With revPBE+D3(BJ), we obtain for CdS (P6₃/mmc) a relative energy vs. the wurtzite polymorph of 44.37 meV/atom.

With revTPSS, we obtain for ZnO (F4̄3m) a relative energy vs. the wurtzite polymorph of 8.83 meV/atom.

With PBE+D3, we obtain for SiC (P63/mmc) (remark: doubtful: it includes the strain energy of another functional's geometry) a relative energy vs. the wurtzite polymorph of 783.8 meV/atom.